Compound, System, Theory, Remark, Reactant adsorption energy before reaction (negative means binding) [eV]
"a-SiO₂ surface, OH coverage 4.1 nm⁻²", "etch step (*O)2Si(OH)2 + HF(g) → (*O)2SiF(OH) + H2O(g) (HF replacing OH), at one SiO₄ unit with initial-state Si–O distances of 1.60, 1.63, 1.64 and 1.64 Å, lateral cell area 1.45 nm²", HSE06-D3(BJ)//r²SCAN+rVV10, "not checked against measurements; one patch of a glass that a learned potential made; one site of one small amorphous model; the surface is metastable, as it has a lower form", -0.74